Relaxed structures from a DFT study of In on Zn's site at the Zn core of the 30° Shockley partial in ZnSe (F-43m)

They can include metastable forms and reference structures, such as a clean host or a free molecule. Learned potentials proposed many of the starting structures, and made any amorphous part.

The defect in the dipole's cell (InSe288Zn287, charge -1), relaxed in r2SCAN:
576
Lattice="21.4935 -19.6491 0.9503 20.2659 19.6491 -1.1305 0 0 16.0278" pbc="T T T"
Se 11.011 9.371 -0.546
Zn 27.239 10.263 -0.518
Se 27.237 12.69 -0.478
Se 15.695 6.109 -0.381
Se 22.669 6.13 -0.351
Zn 24.962 6.973 -0.414
Se 17.989 9.386 -0.367
Se 24.94 9.412 -0.424
Zn 13.333 10.184 -0.435
Zn 20.301 10.212 -0.367
Se 13.363 12.648 -0.427
Zn 22.63 13.499 -0.376
Zn 22.731 3.683 -0.279
Zn 18.003 6.929 -0.345
Se 20.315 12.663 -0.337
Zn 15.68 13.478 -0.336
Se 22.674 15.946 -0.308
Zn 18.082 16.759 -0.259
Zn 20.615 0.406 -0.1
Zn 27.515 0.442 -0.13
Zn 13.696 0.392 -0.041
Se 16.157 -3.69 0.139
Zn 18.442 -2.865 0.072
Zn 25.408 -2.898 0.098
Zn 30.084 -6.248 0.245
Se 13.914 -6.962 0.329
Zn 11.544 -2.861 0.285
Zn 9.289 -6.142 0.544
Se 9.273 -3.728 0.615
Se 37.25 -3.707 0.676
Zn 4.729 -2.851 0.753
Se 39.7 -0.425 0.821
Se 4.812 -0.403 0.858
Se 32.938 -0.086 0.854
Zn 37.418 0.418 0.871
Zn 9.394 0.28 1.047
Zn 2.546 0.426 0.958
Se 37.585 2.876 1.062
Zn 5.127 3.672 1.193
Zn 33.098 3.804 1.205
In 32.019 -2.726 1.278
Se 33.072 6.231 1.274
Zn 30.802 0.735 1.406
Se 9.821 2.759 1.362
Zn 7.526 6.892 1.394
Se 30.75 3.106 1.461
Se 12.169 6.041 1.529
Zn 28.415 7.034 1.46
Se 28.407 9.458 1.473
Zn 26.084 13.513 1.539
Zn 12.175 3.536 1.583
Zn 26.176 3.715 1.646
Se 26.138 6.153 1.584
Zn 14.483 6.881 1.609
Se 14.496 9.352 1.579
Se 21.468 9.395 1.633
Zn 16.809 10.187 1.634
Zn 23.773 10.229 1.586
Se 23.774 12.67 1.618
Se 16.959 2.849 1.716
Se 23.908 2.855 1.73
Zn 19.254 3.67 1.736
Se 19.189 6.123 1.663
Zn 21.491 6.947 1.65
Se 16.841 12.651 1.662
Zn 19.16 13.481 1.673
Se 19.226 15.938 1.743
Zn 21.548 16.776 1.71
Se 21.793 -0.418 1.916
Se 28.773 -0.417 1.868
Zn 17.149 0.4 1.904
Zn 24.078 0.407 1.889
Se 14.882 -0.424 1.964
Se 24.257 -16.769 2.109
Zn 19.642 -15.946 2.139
Se 19.618 -3.681 2.085
Se 26.617 -3.675 2.124
Zn 29.002 -2.952 2.051
Zn 14.969 -2.866 2.131
Zn 21.916 -2.872 2.066
Se 19.705 -13.491 2.21
Se 26.664 -13.51 2.22
Zn 22.028 -12.675 2.189
Se 22.035 -10.217 2.207
Zn 17.415 -9.382 2.248
Zn 24.358 -9.412 2.218
Se 24.337 -6.95 2.179
Se 17.378 -6.941 2.225
Zn 19.684 -6.129 2.172
Zn 26.662 -6.149 2.211
Zn 15.127 -12.627 2.298
Se 29.024 -10.274 2.306
Se 15.103 -10.196 2.33
Se 31.356 -6.938 2.304
Zn 12.746 -6.131 2.334
Se 12.701 -3.713 2.282
Zn 31.343 -9.422 2.385
Zn 10.457 -9.379 2.484
Se 10.443 -6.959 2.531
Zn 33.734 -6.232 2.555
Zn 8.134 -2.821 2.627
Se 5.831 -3.709 2.74
Zn 36.268 -2.909 2.771
Zn 40.87 0.419 2.83
Se 34.043 -3.831 2.856
Se 36.284 -0.426 2.886
Zn 6.019 0.369 2.868
Zn 34.061 0.546 2.929
Se 8.229 -0.463 2.976
Se 1.39 -0.414 2.955
Zn 36.506 3.742 3.089
Se 6.267 2.84 3.197
Se 34.179 2.964 3.216
Zn 31.913 7.036 3.294
Zn 8.668 3.502 3.379
Se 8.675 6.027 3.402
Zn 29.556 3.848 3.483
Se 29.59 6.255 3.46
Zn 10.989 6.875 3.508
Se 11.005 9.36 3.454
Zn 27.238 10.264 3.489
Se 27.235 12.69 3.528
Se 13.436 2.799 3.625
Se 15.691 6.101 3.624
Zn 24.961 6.973 3.59
Se 17.988 9.383 3.638
Se 24.939 9.412 3.581
Zn 13.34 10.135 3.595
Zn 20.3 10.211 3.639
Se 13.382 12.589 3.627
Zn 22.631 13.5 3.633
Se 27.347 2.876 3.653
Zn 15.729 3.638 3.693
Zn 22.73 3.685 3.723
Se 22.668 6.132 3.654
Zn 17.999 6.925 3.659
Se 20.316 12.663 3.67
Zn 15.692 13.451 3.679
Se 22.675 15.948 3.705
Zn 27.53 0.437 3.845
Se 20.443 2.856 3.751
Zn 18.157 16.759 3.795
Se 11.443 -0.508 3.853
Se 18.327 -0.414 3.924
Se 25.267 -0.425 3.905
Zn 20.61 0.408 3.902
Zn 13.651 0.328 3.97
Se 20.777 -16.773 4.134
Zn 23.112 -15.948 4.114
Se 16.148 -3.682 4.142
Se 23.104 -3.683 4.083
Zn 18.437 -2.862 4.077
Zn 25.415 -2.891 4.093
Se 23.177 -13.488 4.188
Zn 18.577 -12.654 4.222
Zn 25.512 -12.683 4.215
Se 18.569 -10.208 4.246
Se 25.53 -10.216 4.225
Zn 20.884 -9.396 4.211
Se 20.855 -6.944 4.178
Se 27.866 -6.945 4.228
Zn 16.207 -6.121 4.229
Zn 23.169 -6.141 4.173
Se 30.225 -3.646 4.209
Se 16.259 -13.467 4.289
Zn 13.94 -9.382 4.342
Zn 27.864 -9.422 4.285
Se 13.91 -6.954 4.332
Zn 30.199 -6.134 4.305
Zn 11.558 -2.84 4.322
Se 11.625 -10.189 4.471
Zn 9.283 -6.127 4.554
Se 9.269 -3.72 4.612
Zn 32.624 -2.986 4.635
Se 37.351 -3.738 4.779
Zn 4.73 -2.851 4.765
Se 39.725 -0.424 4.836
Se 4.813 -0.403 4.882
Se 32.804 -0.44 4.859
Zn 37.446 0.415 4.888
Zn 2.549 0.429 4.971
Se 37.601 2.869 5.079
Zn 5.116 3.683 5.184
Zn 33.086 3.819 5.235
Se 33.063 6.232 5.289
Zn 30.776 0.648 5.394
Se 9.902 2.766 5.435
Zn 7.518 6.914 5.368
Se 30.764 3.024 5.456
Se 12.188 6.084 5.534
Zn 28.409 7.039 5.473
Se 28.404 9.46 5.483
Zn 26.091 13.519 5.545
Zn 12.208 3.606 5.58
Zn 26.17 3.714 5.647
Se 26.134 6.153 5.589
Zn 14.508 6.885 5.625
Se 14.514 9.348 5.607
Se 21.468 9.398 5.64
Zn 16.825 10.181 5.648
Zn 23.774 10.233 5.592
Se 23.779 12.676 5.626
Se 16.953 2.851 5.72
Se 23.903 2.857 5.734
Zn 19.248 3.671 5.739
Se 19.186 6.124 5.67
Zn 21.489 6.949 5.655
Se 16.854 12.64 5.683
Zn 19.171 13.472 5.687
Zn 21.571 16.779 5.736
Zn 10.277 0.281 5.764
Se 19.26 15.926 5.791
Se 21.791 -0.416 5.916
Se 28.724 -0.421 5.897
Zn 17.146 0.404 5.913
Zn 24.075 0.411 5.885
Se 14.882 -0.427 5.979
Se 24.252 -16.764 6.116
Se 19.618 -3.681 6.086
Se 26.635 -3.678 6.118
Zn 14.972 -2.865 6.145
Zn 21.917 -2.869 6.067
Zn 19.656 -15.943 6.15
Se 19.71 -13.49 6.218
Se 26.661 -13.498 6.221
Zn 22.035 -12.67 6.196
Se 22.045 -10.213 6.213
Zn 24.37 -9.407 6.225
Se 17.378 -6.944 6.228
Se 24.356 -6.943 6.183
Zn 26.684 -6.152 6.22
Zn 19.683 -6.129 6.177
Zn 28.972 -2.923 6.154
Zn 15.124 -12.635 6.304
Se 29.022 -10.252 6.302
Se 15.101 -10.203 6.336
Zn 17.413 -9.386 6.254
Se 31.366 -6.963 6.338
Zn 12.746 -6.146 6.348
Se 12.708 -3.728 6.298
Zn 31.35 -9.448 6.395
Zn 10.455 -9.385 6.49
Se 10.441 -6.964 6.534
Zn 33.707 -6.196 6.547
Zn 8.164 -2.852 6.648
Se 33.761 -3.716 6.686
Zn 36.111 -2.913 6.723
Se 5.846 -3.697 6.75
Zn 40.872 0.421 6.848
Se 8.218 -0.434 6.904
Se 36.25 -0.438 6.871
Zn 5.987 0.447 6.876
Zn 33.995 0.443 6.887
Se 1.39 -0.411 6.968
Zn 36.481 3.712 7.089
Se 6.28 2.887 7.192
Se 34.157 2.88 7.199
Zn 31.904 7.035 7.307
Zn 8.678 3.625 7.365
Se 8.67 6.104 7.394
Zn 29.562 3.817 7.471
Se 29.589 6.229 7.457
Zn 11.006 6.886 7.524
Se 11.013 9.372 7.47
Zn 27.236 10.265 7.498
Se 27.235 12.692 7.537
Se 13.449 2.828 7.63
Se 15.698 6.103 7.643
Zn 24.958 6.973 7.595
Se 24.938 9.412 7.587
Zn 13.337 10.175 7.592
Se 13.364 12.647 7.615
Zn 22.635 13.498 7.643
Se 27.338 2.884 7.658
Zn 15.752 3.645 7.712
Zn 22.725 3.688 7.728
Se 22.665 6.133 7.659
Zn 18.006 6.923 7.673
Se 17.995 9.379 7.655
Zn 20.305 10.206 7.651
Se 20.321 12.657 7.686
Zn 15.691 13.458 7.683
Se 22.685 15.944 7.726
Se 20.438 2.857 7.755
Zn 18.081 16.755 7.779
Se 11.454 -0.462 7.933
Se 18.328 -0.416 7.927
Se 25.246 -0.425 7.908
Zn 20.607 0.411 7.902
Zn 27.499 0.453 7.868
Zn 13.696 0.391 7.973
Se 20.782 -16.773 8.148
Zn 23.117 -15.946 8.128
Se 16.146 -3.692 8.148
Se 23.106 -3.682 8.079
Zn 18.428 -2.863 8.073
Zn 25.421 -2.887 8.091
Se 23.181 -13.487 8.197
Zn 18.566 -12.666 8.228
Zn 25.518 -12.685 8.226
Se 25.533 -10.217 8.235
Zn 20.882 -9.4 8.215
Se 20.857 -6.947 8.182
Se 27.868 -6.947 8.244
Zn 16.206 -6.13 8.233
Zn 23.171 -6.141 8.176
Se 30.213 -3.634 8.211
Se 16.246 -13.492 8.294
Se 18.565 -10.217 8.251
Zn 13.937 -9.393 8.349
Zn 27.87 -9.43 8.301
Se 13.91 -6.966 8.342
Zn 30.198 -6.135 8.32
Zn 11.543 -2.861 8.298
Se 11.619 -10.192 8.48
Zn 9.286 -6.14 8.556
Se 9.272 -3.727 8.628
Se 37.242 -3.725 8.732
Zn 32.559 -2.929 8.66
Zn 4.737 -2.85 8.775
Se 39.695 -0.429 8.834
Se 4.817 -0.402 8.874
Se 32.775 -0.423 8.883
Zn 37.413 0.408 8.892
Zn 2.554 0.429 8.978
Zn 9.394 0.281 9.061
Se 37.586 2.861 9.082
Zn 5.13 3.678 9.207
Zn 33.084 3.789 9.216
Se 33.061 6.209 9.285
Zn 30.741 0.66 9.41
Se 9.822 2.76 9.374
Zn 7.525 6.899 9.406
Se 30.754 3.029 9.465
Se 12.172 6.038 9.541
Zn 28.411 7.027 9.472
Se 28.404 9.452 9.486
Zn 12.178 3.533 9.596
Se 26.13 6.157 9.595
Zn 14.483 6.884 9.63
Se 14.496 9.359 9.605
Zn 23.775 10.226 9.601
Se 23.779 12.667 9.635
Zn 26.086 13.514 9.555
Se 16.96 2.846 9.733
Se 23.897 2.861 9.739
Zn 26.164 3.721 9.656
Se 19.191 6.119 9.681
Zn 21.493 6.943 9.667
Se 21.471 9.391 9.651
Zn 16.813 10.184 9.654
Se 16.839 12.647 9.689
Zn 19.159 13.474 9.692
Zn 21.536 16.773 9.734
Zn 19.255 3.666 9.752
Se 19.209 15.931 9.777
Se 21.776 -0.417 9.919
Se 28.696 -0.413 9.903
Zn 17.149 0.397 9.918
Zn 24.056 0.417 9.889
Zn 21.882 -2.87 10.046
Se 14.882 -0.426 9.978
Se 24.261 -16.766 10.124
Se 19.593 -3.688 10.083
Se 26.62 -3.675 10.115
Zn 14.967 -2.867 10.144
Zn 19.644 -15.947 10.156
Se 19.702 -13.494 10.224
Se 26.665 -13.503 10.233
Zn 22.028 -12.674 10.202
Se 22.04 -10.217 10.219
Zn 24.365 -9.41 10.232
Se 17.371 -6.951 10.234
Se 24.349 -6.946 10.189
Zn 19.675 -6.136 10.178
Zn 26.673 -6.15 10.231
Zn 28.956 -2.907 10.152
Zn 15.118 -12.645 10.309
Se 29.021 -10.262 10.321
Se 15.096 -10.213 10.341
Zn 17.407 -9.393 10.258
Se 31.355 -6.959 10.35
Zn 12.744 -6.132 10.346
Se 12.699 -3.715 10.296
Zn 31.343 -9.443 10.407
Zn 10.45 -9.376 10.495
Se 10.44 -6.957 10.543
Zn 33.692 -6.181 10.561
Zn 8.14 -2.82 10.645
Se 33.723 -3.702 10.673
Zn 36.077 -2.915 10.736
Se 5.839 -3.709 10.76
Zn 40.864 0.413 10.844
Se 36.234 -0.437 10.88
Zn 6.023 0.369 10.884
Zn 33.982 0.452 10.914
Se 8.233 -0.462 10.993
Se 1.385 -0.417 10.967
Zn 36.477 3.712 11.097
Se 6.269 2.839 11.209
Se 34.151 2.889 11.198
Zn 31.9 7.041 11.296
Zn 8.669 3.502 11.391
Se 8.677 6.026 11.41
Zn 29.558 3.816 11.491
Se 29.588 6.229 11.461
Zn 10.994 6.867 11.521
Se 11.01 9.351 11.466
Zn 27.238 10.263 11.502
Se 27.237 12.688 11.543
Se 13.438 2.799 11.64
Se 15.693 6.101 11.64
Zn 24.959 6.971 11.607
Se 24.94 9.41 11.597
Zn 13.324 10.189 11.596
Se 13.341 12.661 11.627
Zn 22.632 13.497 11.647
Se 27.33 2.888 11.664
Zn 15.731 3.637 11.71
Zn 22.729 3.682 11.743
Se 22.668 6.129 11.671
Zn 18.001 6.923 11.676
Se 17.991 9.38 11.657
Zn 20.303 10.207 11.655
Se 20.318 12.659 11.686
Zn 15.667 13.47 11.686
Se 22.675 15.944 11.719
Se 20.443 2.852 11.768
Zn 18.046 16.751 11.785
Se 11.447 -0.509 11.868
Se 18.326 -0.419 11.939
Se 25.224 -0.42 11.905
Zn 20.609 0.403 11.918
Zn 27.478 0.459 11.885
Zn 25.317 -2.884 12.04
Zn 13.655 0.327 11.986
Se 20.778 -16.78 12.146
Zn 23.112 -15.951 12.129
Se 23.033 -3.697 12.06
Zn 18.434 -2.866 12.089
Se 23.174 -13.492 12.201
Zn 18.56 -12.67 12.235
Zn 25.51 -12.687 12.231
Se 25.527 -10.22 12.24
Zn 20.872 -9.409 12.22
Se 20.838 -6.957 12.185
Zn 23.151 -6.154 12.178
Zn 16.204 -6.125 12.239
Se 16.145 -3.686 12.155
Se 30.198 -3.623 12.178
Se 16.241 -13.493 12.301
Se 18.556 -10.222 12.257
Zn 27.861 -9.424 12.309
Se 13.907 -6.958 12.343
Se 27.855 -6.945 12.252
Zn 30.183 -6.122 12.334
Zn 11.563 -2.841 12.338
Zn 13.936 -9.386 12.351
Se 11.618 -10.188 12.478
Zn 9.284 -6.127 12.569
Se 9.274 -3.72 12.629
Se 37.2 -3.716 12.75
Zn 32.57 -2.95 12.727
Zn 4.729 -2.852 12.78
Se 39.7 -0.434 12.834
Se 4.811 -0.404 12.894
Se 32.789 -0.412 12.908
Zn 37.423 0.404 12.897
Zn 2.544 0.422 12.984
Se 37.594 2.863 13.082
Zn 5.114 3.673 13.197
Zn 33.068 3.831 13.197
Se 33.053 6.244 13.282
Zn 30.735 0.638 13.417
Se 9.902 2.766 13.448
Zn 7.515 6.899 13.379
Se 30.755 3.017 13.476
Se 12.188 6.085 13.55
Zn 28.411 7.035 13.476
Se 28.406 9.457 13.492
Zn 12.209 3.606 13.595
Se 26.134 6.154 13.605
Zn 14.503 6.902 13.63
Se 14.504 9.369 13.599
Zn 23.776 10.231 13.608
Se 23.781 12.673 13.64
Zn 26.092 13.518 13.559
Se 16.955 2.849 13.735
Zn 26.167 3.717 13.672
Se 19.189 6.121 13.686
Zn 21.491 6.946 13.673
Se 21.47 9.395 13.656
Zn 16.817 10.196 13.655
Se 16.839 12.655 13.684
Zn 19.158 13.476 13.692
Zn 21.541 16.776 13.731
Zn 10.276 0.281 13.776
Se 23.903 2.851 13.753
Zn 19.252 3.668 13.758
Se 19.22 15.932 13.761
Se 21.786 -0.422 13.936
Se 28.674 -0.432 13.885
Zn 17.151 0.401 13.931
Zn 24.07 0.403 13.914
Zn 28.73 -2.965 13.991
Se 14.885 -0.428 13.995
Se 24.249 -16.772 14.13
Se 19.61 -3.685 14.101
Se 26.436 -3.71 14.053
Zn 21.91 -2.875 14.083
Zn 19.647 -15.95 14.157
Se 19.7 -13.497 14.229
Se 26.656 -13.511 14.233
Zn 22.024 -12.683 14.207
Se 22.025 -10.228 14.224
Zn 24.348 -9.428 14.237
Se 24.313 -6.97 14.192
Se 17.373 -6.946 14.24
Zn 26.638 -6.177 14.236
Zn 19.678 -6.133 14.188
Zn 14.979 -2.866 14.163
Zn 15.118 -12.633 14.312
Se 29.014 -10.274 14.317
Se 15.097 -10.201 14.345
Zn 17.409 -9.387 14.265
Se 31.358 -6.994 14.333
Se 12.714 -3.728 14.314
Zn 31.344 -9.464 14.401
Zn 12.749 -6.146 14.361
Zn 10.456 -9.385 14.503
Se 10.443 -6.965 14.548
Zn 33.668 -6.102 14.57
Zn 8.166 -2.854 14.662
Zn 35.953 -2.929 14.749
Se 5.848 -3.699 14.763
Se 33.613 -3.667 14.792
Zn 34.076 0.593 14.839
Se 8.218 -0.436 14.917
Se 36.255 -0.439 14.879
Zn 5.985 0.443 14.89
Zn 40.855 0.412 14.851
Se 1.377 -0.415 14.976
Zn 36.514 3.764 15.09
Se 6.279 2.882 15.207
Se 34.189 3.009 15.169
Zn 31.91 7.037 15.319
Zn 8.677 3.62 15.379
Se 8.669 6.098 15.407
Zn 29.557 3.838 15.487
Se 29.589 6.247 15.465
Zn 11.003 6.888 15.539
Se 13.448 2.829 15.645
Se 27.344 2.878 15.673
Zn 15.751 3.649 15.722
Se 20.444 2.854 15.773
Se 11.454 -0.463 15.946
Se 18.334 -0.418 15.946
Se 25.257 -0.431 15.931
Se 29.741 -3.869 15.961
Zn 23.104 -15.962 16.139
Se 23.09 -3.687 16.103
Se 20.769 -16.782 16.156
Se 23.162 -13.507 16.209
Zn 25.498 -12.722 16.24
Zn 18.579 -12.647 16.241
Se 25.489 -10.265 16.247
Zn 20.882 -9.397 16.23
Se 20.847 -6.946 16.197
Zn 16.21 -6.127 16.249
Zn 23.161 -6.145 16.193
Se 16.261 -13.45 16.305
Se 18.566 -10.203 16.265
Zn 27.821 -9.507 16.317
Se 27.767 -7.056 16.254
Zn 13.94 -9.388 16.363
Se 11.623 -10.189 16.492
